## La6Ge2C (P21/c)
r2SCAN results
enthalpy of formation: -0.57 eV/atom

## Ti₆AlBi₂ (P6̄2m)
r2SCAN results
enthalpy of formation: -0.25 eV/atom

## intermetallic CaYAg$_{6}$ (Pm$\bar{3}$, cubic)
r2SCAN results
enthalpy of formation: -0.18 eV/atom

## Pd14CuAs (Amm2)
r2SCAN results
enthalpy of formation: -0.07 eV/atom